Simulation summary

At the r²SCAN level, a Zn atom (bonded to 4 O; 2.87 Å from the defect) at an O vacancy holding two H (charge +2; as one H on metal and a hydroxyl; the missing O was bonded to 1 In and 3 Zn; nearest metals Zn at 1.9 Å, In at 1.9 Å, Zn at 2.0 Å, Zn at 3.1 Å and Zn at 3.2 Å) in a-InGaZnO4 (low density, 4.75 g/cc) (remark: not checked against measurements; a learned potential made the glass; without the cell's charged background, about 0.2 eV higher per unit of positive charge; with the core hole its sign may differ) shows an initial-state Zn 1s binding-energy shift (relative to its element's mean in the defect-free film) of 0.20 eV and an initial-state Zn 1s binding-energy shift (relative to the same atom without the defect) of 0.22 eV.